## bare Mo(110), surface Mo atom (bonded to 10 Mo, and to O and 2 N of the adsorbate; level with the adsorbate-free surface's top heavy atom) beside intact adsorbed N2O, coverage 0.89 per nm²
RPBE ΔSCF on r2SCAN+rVV10 geometries results
remark: at best metastable, as a reacted form is lower
binding energy of the Mo 3d5/2 photoemission line (zero at the Fermi level, calibrated using one measured line): 228.16 eV
XPS chemical shift of Mo 3d5/2 from the substrate component: 0.27 eV